Calculated properties

Within r2SCAN molecular dynamics, the recoil ejection of Cu from the surface of clean Cu(111) surface after addition of 1.5 F/nm² (kick along the outward normal to the Cu atom, which has 9 Cu-Cu and 1 Cu-F bonds to the surface and lies 1.40 Å below the highest atom, 0.66 nm² cell at 0 K, one trajectory after a recoil of 5.706 eV) (remark: may be off, as the trajectory didn't conserve energy well) is found to have a kinetic energy of the Cu along the normal (at 121.97 fs) of 0.95 eV and a kinetic energy of the Cu along the normal (at 154.66 fs) of 0.71 eV.